Simulation summary

## unsupported ultrathin film of rutile-phase TiO₂ (P42/mnm) consisting of 10 cation planes parallel to (001), 2×2 cell, with 4 × (O replaced by NH) on each face per 84 Å² cell
r²SCAN+rVV10 results
remark: not checked against measurements
Δd_1,2/d_bulk (cation layers counted from the surface, average of both surfaces): -22.0 %
Δd_2,3/d_bulk (cation layers counted from the surface, average of both surfaces): 11.4 %
Δd_3,4/d_bulk (cation layers counted from the surface, average of both surfaces): -6.6 %
Δd_4,5/d_bulk (cation layers counted from the surface, average of both surfaces): 7.0 %
Δd_5,6/d_bulk (cation layers counted from the surface, average of both surfaces): -5.1 %

## pristine TiN(100), reaction RuCp2 → C10H9Ru* + H* (by C-H scission, with the H going to the surface's N; RuCp2 = bis(cyclopentadienyl)ruthenium) at a full inhibitor layer of butylphosphonic acid (bound by BuPO3H2 → PC4H10O3* + ½ H2; 5.6 per nm²), less one molecule per cell,, 1.78 nm² cell, gas at 10 Pa
transition-state theory on rev-vdW-DF2//r²SCAN+rVV10 results
remark: not checked against measurements; a structure isn't fully relaxed; from a constrained structure, not a true saddle; with estimated vibrations
common logarithm of the forward reaction rate coefficient (per second, from the adsorbed state) at 250 °C: -36.4

## Si, rhenium interstitial defect, net spin 1 μB at charge 0 and 2 μB at charge -1
DD-r²SCAN results
remark: the spin is unsure; such values missed their lab check
vertical transition energy for radiative electron capture, initial charge state 0: 0.12 eV
vertical excitation energy from the defect level to the CBM, initial charge state -1: 0.16 eV
vertical emission energy for radiative capture of a hole by the defect in charge state -1: 0.98 eV
vertical excitation energy from the VBM to the defect level, initial charge state 0: 1.03 eV

## clean AlN(101̄0), etch step HF(g) → F (on 1 Al) + H (on 1 N) (HF splitting its H-F bond, starting over Al and N), 0.93 nm² cell
r²SCAN+rVV10 results
remark: not checked against measurements
ΔE (separated reactants → product): -3.71 eV

## gaseous SeH(OMe), name: hydrido(methoxo)selenium
ωB97M-V without VV10//ωB97X-D3(BJ) results
μ: 1.43 D

## intermetallic Mo₃Al (Pm3̄n), freestanding 0.93-nm-thick (100)-oriented thin film, 7 atomic layers, both faces Al/Mo-terminated
r²SCAN results
remark: not checked against measurements
energy ΔE above the bulk crystal at T = 0 K with Al metal as the reservoir for atoms in excess of stoichiometry: 0.555 eV/atom
0 K surface excess energy per nominal area with a metallic Al reservoir for off-stoichiometric atoms: 2.72 J m⁻²

## zinc-blende Si₀.₅Ge₀.₅, complex of a phosphorus substitutional on silicon and a hydrogen interstitial defect, an ordered alloy, charge +1, spin 1/2, about C3v symmetry, nucleus: H with 1 P at 1.50 Å and 1 Ge at 1.85 Å, part of the defect, 1.85 Å from the atom with the most spin
DD-PBE0 on HSE06 geometries results
remark: this charge is never the stable one; rough, as it's sensitive to the k-mesh
¹H isotropic hyperfine coupling constant: -30.5 MHz
axial component b of the ¹H hyperfine tensor (with A∥ = a + 2b): 17.0 MHz

## the gas-phase ion-pair formation e⁻ + C2H3Cl → C2H3⁺ + Cl⁻ + e⁻, parent molecule: chloroethylene
CCSD(T)//ωB97X-D3(BJ) results
remark: not checked against measurements
0 K thermochemical limit for the reaction: 9.09 eV

## isolated neutral Mn–Tc atom pair, lowest electronic state found, the interaction energy over the bare nuclei's repulsion
scalar-relativistic r²SCAN results
remark: not checked against measurements
screening function χ at an internuclear separation of 0.6 Å: 0.0378
screening function χ at an internuclear separation of 0.7 Å: 0.0239
screening function χ at an internuclear separation of 0.8 Å: 0.0151

## gaseous FeCl3, name: iron trichloride
ωB97M-V//ωB97X-D3(BJ) results
Cl 3p weight in the hole orbital created by vertical ionization: 100 %
RMS radius of the orbital vacated by vertical ionization: 2.4 angstrom

## low-density non-crystalline InGaZnO₄ (mass density 5.24 g/cm³), O atom (bonded to 2 In and 1 Zn; 3.57 Å from the defect) at an O vacancy (charge 0; the missing O was bonded to 1 In, 1 Ga and 1 Zn; nearest metals In at 1.4 Å, Ga at 1.4 Å, Zn at 2.6 Å, Zn at 3.4 Å and Zn at 3.5 Å)
HSE06 on r²SCAN geometries results
remark: such values missed their lab check; a learned potential made the glass
¹⁷O QCC (C_Q): 4.29 MHz

## Mo3Si (Pm-3n), interstitial Si
RPBE + dilute-defect thermodynamics results
remark: not checked against measurements; a host atom left its site as it relaxed
low-T effective defect formation energy, E_f^eff, for the on-stoichiometry crystal: 6.05 eV

## monoclinic HfO2 (P21/c), interstitial O next to interstitial O, charge +1, spin 1/2, about C1 symmetry, nucleus: O with 1 O at 1.46 Å and 3 Hf at 2.11 to 2.37 Å, part of the defect, 3.79 Å from the atom with the most spin
r²SCAN on HSE06 geometries results
quadrupolar coupling constant χ of oxygen-17: -17.5 MHz
atomic spin population (Voronoi partitioning): -0.001 electrons

## reaction NiCp(NO)* → Ni(NO)* + (Cp)* on Ni/Si-terminated NiSi(111)
RPBE//rev-vdW-DF2 results
remark: DFT didn't follow the whole path
intrinsic activation energy of the surface step, from the adsorbed reactant: 1.53 eV
saddle-point energy with respect to the gaseous reactant: 0.20 eV

## Al(C2H5)3 adsorbed on Al-terminated RuAl(100) precovered with 2.5 acac per nm², 1.61 nm² cell, acac: acetylacetonate
r²SCAN+rVV10//rev-vdW-DF2 results
remark: the same calculation in rev-vdW-DF2 missed its lab check on clean surfaces
ΔE_ads (negative for stable adsorption): -1.46 eV

## e + GeF₂Cl₂ → Cl + GeF₂Cl+ + 2e (dissociative ionization, gas phase)
r²SCAN-D4//ωB97X-D3(BJ) results
remark: not checked against measurements
0 K thermochemical limit for the reaction: 13.37 eV

## hcp Ru(0001) interlayer of 2 atomic planes between fcc Ir(111) leads, listed from the bottom up, strained by up to 0.4%, close-packed rows parallel, the two leads aligned
r²SCAN results
remark: this method missed its lab check; an idealized interface
work of adhesion between the ruthenium and the upper iridium: 5.53 J m⁻²

## 4H-SiC, niobium substitutional on silicon, 4H polytype, quasi-cubic (k) Si site, charge +1
r²SCAN results
radial distance R of the 3 nearest C atoms from Nb: 2.02 angstrom
Nb–C stretching force constant for the 3 nearest C neighbors: 15.1 eV/Å²
4th shortest Nb–C interatomic distance: 2.04 angstrom
Nb–C stretching force constant for the 4th nearest C atom: 13.8 eV/Å²

## decomposition SiF₂I₂* → SiFI₂* + F* over Ni-terminated δ-Ni₂Si(100), indexed with b < a < c
harmonic transition-state theory on r²SCAN+rVV10//rev-vdW-DF2 results
remark: the same calculation in rev-vdW-DF2 missed its lab check on barriers; the path may rise further; only an estimate, as no saddle converged; further bonds break past the saddle
200 °C forward rate constant, log10(k/s⁻¹): 10.1
300 °C forward rate constant, log10(k/s⁻¹): 10.5
400 °C forward rate constant, log10(k/s⁻¹): 10.7
log₁₀(k_−1/s⁻¹), reverse step, per site with θ = 1 for each reacting adsorbate, T = 300 °C: 3.8
log10 of the reactive sticking coefficient at 300 °C: 0.0

## one Ti atom on a free-standing octahedral (1T) PtS₂ monolayer missing one S atom from the upper face and a nearest S atom from the lower face
rev-vdW-DF2 on r²SCAN+rVV10 geometries results
remark: the same calculation in r2SCAN+rVV10 missed its lab check; the empty opening is metastable; a lower state that displaces an atom of the sheet isn't counted
binding energy at the most stable site, relative to the free atom (positive = bound): 6.29 eV

## gaseous FeO⁻, anion of: iron monoxide
ωB97M-V//ωB97X-D3(BJ) results
remark: spin-contaminated
spin multiplicity of the ground state: 4

## 2H-WS2 (P63/mmc), Si on S's site, with the pure elements as reservoirs
r²SCAN+rVV10 with HSE06 band edges results
remark: not checked against measurements
ΔH_f (E_F = E_VBM + E_g/2): 3.35 eV
favored charge state for the Fermi level at the gap center: -1 e

## 5-atom Ru nucleus on a Co(0001) substrate, lowest form found, unreacted with the surface
RPBE results
remark: the same calculation in r2SCAN+rVV10 missed its lab check
energy gain per atom on clustering of isolated adatoms (positive if clustering is favourable): 0.57 eV
dissociation energy for loss of one atom as an isolated adatom: 0.61 eV
formation energy per metal atom (reference: bulk metal): 1.22 eV
mean adsorption energy per atom relative to free atoms (positive = exothermic): 4.75 eV
energy required to break up into separate 3- and 2-atom clusters on the surface: 1.48 eV

## freestanding Hf₀.₅Zr₀.₅O₂ membrane with (011) faces and 4 cation layers, derived from the polar oIII polymorph (Pca2_1), polar axis c, Hf and Zr in alternate planes, with 1 × (OH⁻ added on the positive face and H⁺ added on the negative face) per 37 Å² cell
r²SCAN+rVV10 results
remark: not checked against measurements; sensitive to the arrangement of H; the k-mesh can miss a band edge
ionization potential (IP) on the positive-polarization side: 7.10 eV
ionisation energy I of the surface with negative bound charge: 5.97 eV
electron affinity (EA) on the face with positive polarisation charge: 2.93 eV
E_ea (negatively polarised face): 1.79 eV
computed band-gap energy (counting any surface states): 4.17 eV

## B–O bond cleavage in B(OH)F-OSi(OH)₃ (a borosilicate glass cluster model) by H₃PO₄ in aqueous solution, 3 further explicit waters, etchant at 1 mol/L, associative path
ωB97M-V/C-PCM//B3LYP-D4 results
remark: this method missed its lab check; in ωB97M-V/SMD it lies below a neighboring minimum, so is no barrier from that side
first transition-state Gibbs energy referenced to infinitely separated reactants (boron–oxygen bond formation and 2 hydrogen transfers, 25 °C): 21.7 kJ mol⁻¹

## amorphous Ga₂O₃, O atom (bonded to 3 Ga; 3.12 Å from the defect) at an O vacancy (charge 0; the missing O was bonded to 2 Ga; nearest metals Ga at 1.3 Å, Ga at 1.6 Å, Ga at 3.0 Å, Ga at 3.5 Å and Ga at 3.7 Å)
HSE06 on r²SCAN geometries results
remark: such values missed their lab check; a learned potential made the glass; includes a lasting rearrangement of the glass
¹⁷O QCC (C_Q): 5.52 MHz

## α-quartz SiO2(0001) with 9.7 geminal silanols per nm², etch step (*O)SiCl3 + HCl(g) + H2O(g) → *OH + H2O(g) + SiCl4(g) (HCl breaking the last Si-O back bond, with H2O as the proton's relay; once the site has reacted with 1 HCl), 1.44 nm² cell
r²SCAN+rVV10 results
remark: not checked against measurements; a lower adsorbed state, with the proton already passed, may exist
total adsorption energy of the two co-adsorbed reactants (negative for exothermic adsorption): -1.02 eV

## gas-phase reaction Al(CH3)3 → Al(CH2)(CH3) + CH4
CCSD(T)//PBE0-D3(BJ) results
remark: the same calculation in ωB97M-V missed its lab check on main-group barriers
activation enthalpy of an individual reaction step at 298 K: 320.1 kJ mol⁻¹

## perovskite cell of 4 SrTiO₃ units with 1 of its strontium atoms replaced by magnesium, stress-free, space group Pm, pseudocubic axes a ≤ b ≤ c
r²SCAN+rVV10 results
remark: this method missed its lab check; the cell is polar, so this may be a frozen ferroelectric's response; omits the quantum motion that keeps real SrTiO3 non-polar
soft-mode wavenumber along a: 104 1/cm
soft-mode frequency along the b axis: 97 1/cm
c-axis soft-mode frequency: 71 1/cm
a-axis soft-mode contribution normalized to the a-axis ionic dielectric constant: 0.14
soft-mode fraction of the ionic dielectric tensor component ε_ion,bb: 0.43
relative weight of the soft mode in the phonon part of the permittivity (E ∥ c): 0.10

## protonolysis reaction WCl₅ + (CH₃)₃CNH₂ → W((CH₃)₃CNH)Cl₄ + HCl in the gas phase
PBE0-D3(BJ)//ωB97X-D3(BJ) results
remark: the same calculation in ωB97M-V missed its lab check on activation energies; strong spin-orbit coupling is left out
Δ‡H at 298 K (doublet PES, referenced to separated reactants): 4.0 kJ mol⁻¹

## reaction IrO(Cp)* → Ir(Cp)* + O* on Ir(111)
rev-vdW-DF2 results
remark: the barrier may be far too high, as the path may not begin at the reactant's lowest pose
r(Ir···O) of the scissile bond in the transition structure: 2.45 angstrom
TS imaginary mode frequency with a frozen slab (absolute value): 262 1/cm
transition-state net Bader charge of the adsorbate: -0.30 e
E_ZPE(TS) − E_ZPE(IS): 0.01 eV

## the Σ5 (210)[001] symmetric tilt grain boundary in CsCl-type NiAl
r²SCAN results
shortest aluminum-aluminum distance: 2.80 angstrom
smallest distance between an aluminum atom and any nickel atom: 2.37 angstrom
shortest nickel-nickel distance: 2.48 angstrom